Computed values

crystal, space group, functional, remark, energy of mixing from Mg2Si and Sr2Si in the Fm-3m structure [meV/atom]
SrMgSi, No. 216, WC, doubtful: it includes the strain energy of another functional's geometry, -28.03